When the reactant complex of the gas-phase ligand exchange Sb(N(CH3)2)3 + Zn(C2H5)2 → Sb(N(CH3)2)2(C2H5) + Zn(N(CH3)2)(C2H5) (singlet) is calculated with ωB97X-D3(BJ), the Sb–N distance (bond broken in the reaction) is 2.04 Å, the MBO(Sb–N) for the bond broken during the reaction is 0.79, the Zn–C distance (bond broken in the reaction) is 2.01 Å, the MBO(Zn–C) for the bond broken during the reaction is 0.97, the separation of the antimony and carbon atoms between which the reaction forms a bond is 3.52 Å and the Sb–C Mayer BO (bond made in the reaction) is 0.03.